1. H2InTiO4 in Pm: PBE magnetization M 0.12 Bohr magnetons per atom
2. MoVO3F2 in Cmcm: r2SCAN magnetization M 0.43 Bohr magnetons per atom